PBEsol on HSE06 geometries gives a N interstitial in corundum (aluminium oxide) (charge +1, spin 1, about C1 symmetry, nucleus: O with 1 N at 1.26 Å and 2 Al at 1.86 to 2.16 Å, 1.26 Å from the atom with the most spin) (remark: a lower, rearranged state exists; the ground state is unsure) an isotropic ¹⁷O hyperfine coupling a of -10.5 MHz, an axial ¹⁷O hyperfine coupling b (A∥ = a + 2b) of 24.7 MHz, a quadrupole coupling eQVzz/h of ¹⁷O of -6.26 MHz and a net spin on the atom (in its Voronoi cell) of 0.531 electrons.
r2SCAN on HSE06 geometries gives C on O's site next to a vacancy of O in β-Ga2O3 (space group C2/m) (charge +1, spin 1/2, on the O site with 3 Ga at a mean 1.91 Å and the O site with 4 Ga at a mean 2.01 Å, about Cs symmetry, nucleus: O with 3 Ga at 1.82 to 1.96 Å, 2.82 Å from the atom with the most spin, mean of 2 alike) (remark: this charge is never the stable one; in a test radical the isotropic part was over 25% off the all-electron value) an isotropic ¹⁷O hyperfine coupling a of -26.4 MHz and an axial ¹⁷O hyperfine coupling b (A∥ = a + 2b) of -4.13 MHz.
r2SCAN on HSE06 geometries gives a H interstitial paired with As substituting for Si in α-quartz silicon(IV) oxide (charge -1, spin 1/2, about C1 symmetry, nucleus: O with 1 Si at 1.58 Å and 1 As at 1.98 Å, 1.98 Å from the atom with the most spin) (remark: this charge is never the stable one; in a test radical the isotropic part was over 25% off the all-electron value) an isotropic ¹⁷O hyperfine coupling a of -64.3 MHz and an axial ¹⁷O hyperfine coupling b (A∥ = a + 2b) of -8.34 MHz.
HSE gives the O self-interstitial in polar orthorhombic hafnium dioxide (space group No. 29) (charge -1, spin 1/2, about C1 symmetry, nucleus: O with 3 Hf at 2.05 to 2.14 Å, 2.48 Å from the atom with the most spin) (remark: this charge is never the stable one; the electron may be partly the host's own) an isotropic ¹⁷O hyperfine coupling a of -6.18 MHz, an axial ¹⁷O hyperfine coupling b (A∥ = a + 2b) of -5.18 MHz, a quadrupole coupling eQVzz/h of ¹⁷O of 2.03 MHz, a field-gradient asymmetry η of 0.27, a net spin on the atom (in its Voronoi cell) of 0.028 electrons and a net s spin on the atom (in its PAW sphere) of 0.001 electrons.